LDA run on Cl1 Ga1 Li1 N1 (R3m) finished: CBM effective mass = 0.24 m₀
PBE+D3(BJ) run on Mo2 O8 Zr1 (P3̄m1) finished: static dielectric constant ε_0 = 12.3